Q: What does r2SCAN meta-GGA give for NbWMo(11-20) surface in P3m1 (9.0 Å film)?
A: The density of states within about 0.2 eV of the Fermi energy is 0.641 states/eV per atom.

Task: estimate the DFT (PBEsol) result for ZrTiSi2 in Pmn21.
Answer: mean atomic volume 16 A^3/atom

Q: What does MACE-MPA-0 (machine-learned potential) give for KNaPt4Se3S3 in Cm?
A: The formation energy per atom is -0.6 eV atom⁻¹.

Task: estimate the DFT-LDA result for PbSnSSe(11-20) surface in R3m (4.3 Å film).
Answer: E_surf 0.3 J m⁻²

Task: estimate the DFT (PBE) result for a neutral missing Ni atom (site 2 of 3) in PtNi3Si4 in Pm (32-atom cell).
Answer: density of states within about 0.4 eV of the Fermi energy 0.301 states/eV per atom

Task: estimate the r2SCAN meta-GGA result for a N-for-O substitution (site 3 of 5) in In2PO5 in P-1 (1 in 20).
Answer: calculated largest energy gap near the Fermi level 0.936 eV and calculated HOMO-LUMO gap 0.787 eV

Q: What does WC give for dhcp cobalt?
A: The density of states within about 0.2 eV of the Fermi energy is 0.901 states/eV per atom, the spin polarization ratio near the Fermi energy is -64.00 % and the largest on-site spin moment is 1.653 μB.
Measurements on Co (phase not stated) find an ordered moment of 1.71 μB (for Co, spin moment, 3d plus 4s, neutron diffraction).

Q: What does PBE+D3(BJ) give for an isolated sheet of ZrSn2S6 in C2/m (2 layers)?
A: The electron effective mass m* is 1.24 m0.

Task: estimate the DFT (PBEsol) result for a neutral missing P atom (next to 3 Al and 1 Ga) in AlGa3N2P2 in P3m1 (under +2.4% of biaxial strain in the (0001) plane, 32-atom cell).
Answer: density of states within about 0.4 eV of the Fermi energy 0.097 states/eV per atom

Q: What does DFT (PBEsol) give for Ti3CrCN3(0 1 0) surface in Cm (4.5 Å film)?
A: The E_surf is 3.0 J m⁻².

Task: estimate the DFT (PBEsol) result for Ti2SO in Imm2.
Answer: frequency of the lowest Γ-point optical mode (negative values denote imaginary frequencies) 205.4 cm⁻¹

Q: What does DFT (PBE) give for a neutral Hg-on-Cd antisite defect in Cs4HgCdTe2 in R-3m (under -2% of biaxial strain in the (0001) plane ({111} on the underlying cubic axes), 32-atom cell)?
A: The average outward displacement of the defect's nearest neighbors is -0.005 Å and the displacement d_max of the most displaced host atom is 0.012 Å.